First-principles data

r2SCAN meta-GGA gives the Sr-Ti-Ag compound SrTi3Ag5 (Cmcm, no. 63) a volume of 20.3 Å³/atom.

DFT (PBEsol) gives TiCrAs (P-62m) a volume of 13.6 Å³/atom.